| Compound | Space group | System | Theory | Remark | Density of electronic states g(E) within roughly 0.2 eV on either side of the Fermi level [states/eV per atom] |
|---|---|---|---|---|---|
| MoCu4 | I4/mmm | (110) facet, d_slab = 7.2 Å | r2SCAN+SOC | - | 0.583 |
| AuCu2In4 | - | (100) film, about 11 Å thick (on the ordered crystal's own axes) | hybrid DFT (HSE06) | doubtful | 0.364 |
| Y2AuSi2 | - | thin (100)-oriented layer, thickness ≈ 10 Å, indices referred to the ordered cell, La substituted for the outermost Y | DFT (LDA) | - | 0.599 |
| Ti5PtZn2 | I4/mmm | (100) facet, d_slab = 3.8 Å | DFT (r2SCAN) | - | 1.607 |